Simulation summary

rev-vdW-DF2 predicts that the (100) surface of Ti2Zn5Si (space group Pbam) (5.5 Å film) (remark: doubtful: it includes the strain energy of another functional's geometry) has an E<sub>surf</sub> of 1.93 J m-2. DFT (LDA) gives MgRhNiIn (1 1 0) (space group F-43m) (6.6 Å film) (remark: doubtful: it includes the strain energy of another functional's geometry) an E<sub>surf</sub> of 1.55 J m-2. DFT (LDA) predicts that Mg<sub>2</sub>Sc<sub>2</sub>Pt<sub>3</sub> (10-11) (space group R-3m) (11.6 Å film) (remark: doubtful: it includes the strain energy of another functional's geometry) has an E<sub>surf</sub> of 1.78 J m-2. PET-MAD-S 1.6 (machine-learned potential) predicts that Cd<sub>5</sub>HgO<sub>6</sub> (0 1 0) (space group C2/m) (5.0 Å film) has an E<sub>surf</sub> of 1.59 J m-2. DFT (PBEsol) predicts that CaNiCN (1 0 0) (space group P4/nmm) (5.1 Å film) has an E<sub>surf</sub> of 1.57 J m-2. DFT (LDA) predicts that Ti<sub>3</sub>CoS<sub>6</sub> (11-20) (space group R-3) (11.5 Å film) (remark: doubtful: it includes the strain energy of another functional's geometry) has an E<sub>surf</sub> of 0.98 J m-2. r²SCAN-L predicts that Ga₂SSeTe(0 1 0) surface (space group Cc) (thickness t = 10.3 Å) (remark: doubtful: it includes the strain energy of another functional's geometry) has an E<sub>surf</sub> of 0.56 J m-2. DFT (PBEsol) predicts that the (10-10) surface of LiYbCu2P2 (space group P-3m1) (13.6 Å film) has an E<sub>surf</sub> of 1.74 J m-2. r²SCAN+SOC predicts that Ca<sub>2</sub>LaZn<sub>3</sub> (1 0 1) (space group P4/mmm) (10.3 Å film) (remark: doubtful: it includes the strain energy of another functional's geometry) has an E<sub>surf</sub> of 0.98 J m-2. optB88-vdW predicts that Fe<sub>4</sub>Co (0 1 0) (space group Fmmm) (7.9 Å film) (remark: doubtful: it includes the strain energy of another functional's geometry) has an E<sub>surf</sub> of 2.79 J m-2. DFT (r2SCAN) gives the (100) surface of Ca2CdAsBi (space group Cmc21) (8.9 Å film) an E<sub>surf</sub> of 0.74 J m-2. PBEsol+SOC predicts that Ta<sub>2</sub>WCo<sub>9</sub> (0001) (space group P-3m1) (6.2 Å film) has an E<sub>surf</sub> of 2.98 J m-2. PET-OMAD-S (machine-learned potential) gives the (010) surface of Pb4SnSe2Te3 (space group Cm) (8.9 Å film) an E<sub>surf</sub> of 0.30 J m-2. DFT (r2SCAN) predicts that HfVO<sub>4</sub> (0 1 0) (space group P2/c) (5.1 Å film) has an E<sub>surf</sub> of 0.80 J m-2. PET-MAD-S 1.6 (machine-learned potential) predicts that HfNbWC<sub>3</sub> (11-20) (space group P3m1) (7.9 Å film) has an E<sub>surf</sub> of 3.30 J m-2. N12-SX predicts that the (100) surface of BaGaAl (space group P4/nmm) (6.7 Å film) (remark: doubtful: it includes the strain energy of another functional's geometry) has an E<sub>surf</sub> of 0.83 J m-2. DFT (PBEsol) predicts that InGa<sub>2</sub>PSb<sub>2</sub> (0 1 0) (space group Cm) (8.5 Å film) has an E<sub>surf</sub> of 0.50 J m-2. DFT (r2SCAN) gives the (10-10) surface of AgAl5 (space group P-3m1) (12.4 Å film) an E<sub>surf</sub> of 0.98 J m-2. DFT (PBEsol) predicts that the (110) surface of PdAg8 (space group I4/mmm) (12.1 Å film) has an E<sub>surf</sub> of 1.11 J m-2. hybrid DFT (HSE06) gives the (100) surface of CaPtPdGa2 (space group P4/nmm) (8.2 Å film) (remark: doubtful: it includes the strain energy of another functional's geometry) an E<sub>surf</sub> of 1.06 J m-2. DFT (r2SCAN) predicts that Ba<sub>3</sub>MgGe<sub>2</sub> (0 1 0) (space group Ibam) (7.7 Å film) has an E<sub>surf</sub> of 0.43 J m-2. MACE-MPA-0 (machine-learned potential) gives Ta<sub>2</sub>Nb<sub>2</sub>CrN<sub>5</sub> (1 1 0) (space group I4mm) (6.5 Å film) (remark: not the ground state; doubtful: the cell's symmetry or starting geometry may have kept it from a lower structure) an E<sub>surf</sub> of 1.30 J m-2. DFT (r2SCAN) predicts that BeGeN<sub>2</sub> (1 0 0) (space group Pna2<sub>1</sub>) (5.1 Å film) has an E<sub>surf</sub> of 1.81 J m-2. MACE-MPA-0 (machine-learned potential) gives ordered CoGa<sub>0.5</sub>Al<sub>0.5</sub> (1 1 0) (space group Fm-3m) (4.0 Å film) an E<sub>surf</sub> of 1.86 J m-2.